[HSE] Pd3Mo [R-3m], (10-10) face, 7.9 Å thick: work function φ = 4.64 eV
[GGA-PBEsol] NiCo4 [Immm], (001) face, 18.3 Å thick: work function φ = 4.46 eV
[r²SCAN+D3(BJ)+SOC] GaZn2Ti3 [P4/mmm], (110) face, 5.9 Å thick: work function φ = 3.91 eV
[GGA-PBEsol] Au2NiLa [Cmcm], (001) face, 3.7 Å thick: work function φ = 4.80 eV